ωB97M-V without VV10//ωB97X-D3(BJ) gives gaseous Pt(CO)3(PMe3) (name: tricarbonyl(trimethylphosphine)platinum) (remark: not checked against measurements) an orientationally averaged static electronic polarizability of 22.0 Å^3. transition-state theory on PBEsol with r2SCAN+rVV10's prefactor gives a single Ga adatom on Ir(100) (remark: the same calculation in r2SCAN+rVV10 missed its lab check on barriers; the prefactor is assumed, and may be tenfold off) a rate per path of the adatom exchange mechanism with a surface-layer atom at 25 °C of 1.6e-15 s⁻¹, a rate per path of the adatom exchange mechanism with a surface-layer atom at 100 °C of 5.8e-10 s⁻¹, a rate per path of the adatom exchange mechanism with a surface-layer atom at 250 °C of 0.0012 s⁻¹ and a rate per path of the adatom exchange mechanism with a surface-layer atom at 400 °C of 3.9 s⁻¹. DFT-r2SCAN predicts that a complex of a Si-for-Ga substitution and a Zn-for-Ga substitution in wurtzite gallium(III) nitride (charge 0, C1 symmetry, local vibrational mode: the 5th highest of 8, mostly of atoms other than the defect's Si, in a phonon gap) (remark: its lab check passed, but had no case like this) has a ²⁸Si→³⁰Si isotope shift of the harmonic frequency for the defect's Si atom of -0.6 cm-1 and a change in harmonic vibrational frequency upon ¹⁵N labeling of one ¹⁴N located 1.74 Å from the Si of the defect of -9.4 cm-1. HSE06 on r2SCAN geometries predicts that the nearest metal to an H on metal at an O vacancy holding two H (charge +2) in amorphous In-Ga oxide (In:Ga = 1:5) (remark: such values missed their lab check; a learned potential made the glass; some sites include a lasting rearrangement of the glass) has a mean absolute ⁷¹Ga NQCC (C_Q) across 9 sites where that atom is Ga of 21.4 MHz, an absolute ⁷¹Ga C_Q (lowest of 9 sites where that metal is Ga) of 7.2 MHz, a magnitude of the strongest ⁷¹Ga NMR quadrupolar coupling C_Q among 9 such Ga sites of 40.6 MHz, a site-to-site variation (1σ) in the magnitude of the ⁷¹Ga nuclear quadrupole coupling constant C_Q among 9 gallium sites of 10.0 MHz, a mean absolute ⁷¹Ga quadrupolar coupling constant C_Q for the 4 GaO_3H_1 sites of 15.2 MHz and a mean absolute ⁷¹Ga quadrupolar coupling constant C_Q for the 5 GaO_4H_1 sites of 26.4 MHz. LAK on r2SCAN geometries predicts that an O atom (bonded to 2 In and 1 Ga; 3.16 Å from the defect) at interstitial H (charge -1; as H on metal; nearest metals In at 1.8 Å, In at 2.3 Å, Ga at 2.4 Å, Ga at 2.6 Å and Ga at 2.9 Å) in a-InGaO (In:Ga = 3:1) (remark: such values missed their lab check; a learned potential made the glass; it may ionize in a larger cell; usually not the lowest form at this charge) has a ¹⁷O C_Q of 4.39 MHz. r2SCAN+rVV10 gives the reaction B-N + HBr → B-Br + H-N of one molecule with one B-N bond in H-containing amorphous SiBCN (8 at.% H, simulated as Si₂₈B₂₄N₅₄C₈H₁₀) (mean value for 3 representative bonds) (remark: this method missed its lab check on reaction energies; the glass is a bond-switching model; this glass's gap and easiest reactions may be those of defects; many such bonds gave no path; at some sites the attacked bond doesn't fully break) an energy change on reaction, starting from the free gas and the gas-free glass (negative when favoured) of 0.28 eV. DD-PBE0 on HSE06 geometries predicts that F on O's site next to a vacancy of O in hexagonal La2O3 [P-3m1] (charge -1, spin 1, on the O site with 6 La at a mean 2.73 Å and the O site with 4 La at a mean 2.39 Å, about Cs symmetry) has a net unpaired spin on all fluorine atoms combined of 0.04 electrons, a net unpaired spin on all lanthanum atoms combined of 1.29 electrons and a net unpaired spin on all oxygen atoms combined of 0.67 electrons. HSE06 on r2SCAN geometries gives substitutional Co on the Al site at a mixed-type threading dislocation with b = a + c in AlN (aluminium nitride) [P6₃mc] (1/3⟨11-23⟩(11̄00) slip system, dislocation line along [0001], lowest-energy core configuration found, 1 defect per 10.0 Å of dislocation length) (remark: the same calculation in r2SCAN missed its lab check in Si; may not be converged with the cell's size) a segregation energy to the dislocation with EF at VBM + 1.35 eV, sign chosen so that positive means attraction of 1.56 eV and a segregation energy to the dislocation with EF at VBM + 4.15 eV, sign chosen so that positive means attraction of 1.58 eV. rev-vdW-DF2 predicts that an ordered monolayer of the alkene C12H7F17 (C-H* + R-CH=CH2 → C-CH2CH2R*, R = 1H,1H,2H,2H-perfluorodecyl) on diamond(111), with one H on each top C atom (3.04 molecules per nm², 1 per cell) (remark: not checked against measurements) has a monolayer formation energy per molecule from the uncoated substrate and the vapor (negative values favorable) of -1.01 eV and a reaction energy per unit area relative to the uncoated surface and gas-phase molecules (negative = favorable) of -3.1 eV/nm². HISS predicts that V_Se with an added O in the near-interface region of amorphous Al₂O₃ on a WSe₂ monolayer (1.6 Å from interface 1 in monolayer WSe₂) (remark: one site in one model; includes a wider rearrangement of the stack; not checked against measurements) has an energy required to remove the O atom to a free neutral atom at fixed defect charge 0 of 7.03 eV, an energy required to remove the O atom to a free neutral atom at fixed defect charge -1 of 6.13 eV, a binding energy (positive if bound) relative to a free O atom, Fermi level at the VBM of monolayer WSe₂ of 7.03 eV and an O binding energy vs. the free atom, positive when bound, EF at the 1L-WSe₂ mid-gap of 7.03 eV. binary-encounter-Bethe (BEB) theory on G0W0 levels//ωB97X-D3(BJ) predicts that gaseous CH3F (name: fluoromethane) (remark: not checked against measurements) has an electron-impact ionization rate constant (Maxwellian EEDF, Te = 2 eV) of 1.9e-17 m³/s, an electron-impact ionization rate constant (Maxwellian EEDF, Te = 3 eV) of 2.7e-16 m³/s, an electron-impact ionization rate constant (Maxwellian EEDF, Te = 5 eV) of 2.7e-15 m³/s and an electron-impact ionization rate constant (Maxwellian EEDF, Te = 10 eV) of 2e-14 m³/s. ωB97X-D3(BJ) gives gaseous SeMe(OSiMe3) (name: methyl(trimethylsiloxo)selenium) a Se Hirshfeld charge of 0.13 e, a Hirshfeld partial charge on the methyl (Me) ligand of 0.03 e and a net Hirshfeld charge on the Me3SiO ligand of -0.16 e. r2SCAN molecular dynamics gives one impact of a neutral 25 eV Ar atom on hydroxylated monoclinic-HfO₂(1̄11) carrying 2.3 terminal and 2.3 bridging OH/nm², after 3.1/nm² substitutions of Cl for OH (θ = 0°, aim point 0.1 Å from the topmost Hf atom, impact parameters 1.87 Å to O at the top and 0.10 Å to Hf at 1.0 Å below the top, T = 0 K, depth positive below the host's topmost atom and negative above) (remark: the total energy wasn't well conserved; one trajectory, not a mean) a potential energy change ΔV at 1.2 fs along the trajectory of -0.02 eV, a potential energy change ΔV at 7.1 fs along the trajectory of 0.02 eV, a potential energy change ΔV at 13 fs along the trajectory of 0.28 eV, a potential energy change ΔV at 18.9 fs along the trajectory of 1.11 eV, a potential energy change ΔV at 25 fs along the trajectory of 4.34 eV and a potential energy change ΔV at 32.8 fs along the trajectory of 19.95 eV. DFT-r2SCAN predicts that B at an interstitial site in quartz (silicon dioxide) [P3₂21] (M_tot = 1 μ_B at q = +2, M_tot = 0 μ_B at q = +1, metastable state at q = +2) (remark: one charge is never the lowest (negative U); such barriers missed their lab check, and real ones can be far lower) has a classical e⁻ capture barrier (CCD curve crossing, q_initial = +2) of 2.25 eV and a hole capture barrier Eb (classical, CCD, initial charge state q = +1) of 0.28 eV. optB86b-vdW on r2SCAN geometries predicts that a Bi-for-C substitution in MoC (molybdenum monocarbide) [P6̄m2] (remark: not checked against measurements) has a heat of solution of bismuth (references: bulk Bi, diamond-phase carbon) of 9.80 eV. optB88-vdW//rev-vdW-DF2 gives the reaction SiH3N(CH3)2* → N(CH3)2* + SiH3* on Si-terminated MnP-type RhSi(011) (axes b < a < c) precovered with 7.6 Cl per nm² (1.58 nm² surface supercell) (remark: the same calculation in rev-vdW-DF2 missed its lab check on clean surfaces' barriers) a transition-state destabilisation relative to the clean surface, both energies referenced to the gas (positive = less stable) of 0.73 eV.